Calculated properties

* zinc-blende gallium(III) arsenide, interstitial Au (Au_i), 1×10²⁰ cm⁻³ of defects in the +1 charge state, neglecting phonon-carrier scattering: r2SCAN + T-matrix and Boltzmann transport (remark: this method missed its lab check on dopants that give free carriers; the defect's scattering is probably a little low) mean phonon-defect scattering rate from the force-constant change alone (0.5 THz) 0.081 ns⁻¹, mean phonon-defect scattering rate from the force-constant change alone (1 THz) 2.0 ns⁻¹, mean phonon-defect scattering rate from the force-constant change alone (1.5 THz) 55 ns⁻¹, mean phonon-defect scattering rate from the force-constant change alone (2 THz) 77 ns⁻¹, mean phonon-defect scattering rate from the force-constant change alone (3 THz) 84 ns⁻¹, mean phonon-defect scattering rate from the force-constant change alone (4 THz) 89 ns⁻¹